r²SCAN predicts that a-InGaZnO (In:Ga:Zn = 3:1:1) with one O atom replaced by F (at an O site with original In–O bond lengths of 2.06, 2.06 and 2.17 Å, EF at the CBM, referenced to ½F2 and ½O2) (remark: a learned potential made the glass; not checked against measurements; one site in one model; it settled at another place or with other bonds; includes a lasting rearrangement of the glass) has a formation energy (charge +1) of -1.77 eV.